Computed values

Within PBEsol, a thin (001)-oriented layer of In (≈7-Å-thick layer) is found to have a work function of 4.2 eV.